Calculated properties

Formula & Symmetry & Theory & Cell volume per atom [Å³ per atom] \\
\hline
rhombohedral ZnSnSe₃ & R-3 & r²SCAN & 25.8 \\